Calculations on the reaction O(surface) + 2 HBr(g) → 2 Br(surface) + H2O(g) on initially bare monoclinic ZrO2(-111), after replacing 1.5 O per nm² by 2 Br each (1.33 nm² cell) with rev-vdW-DF2//r2SCAN+rVV10 (remark: not checked against measurements) yield a mean energy of reaction for building up this coverage from zero of -2.06 eV and a mean ΔE$_{rxn}$ from 0.8 nm⁻² up to this coverage of -1.94 eV.

Calculations on vapor-phase SiF$_{2}$ insertion into a bond of MoOF$_{4}$ producing MoO(SiF$_{3}$)F$_{3}$ with CCSD(T)//ωB97X-D3(BJ) (remark: the same calculation in ωB97M-V missed its lab check on transition metals' reaction enthalpies) yield a ΔH$_{rxn}$ at 298 K of -181.2 kJ/mol.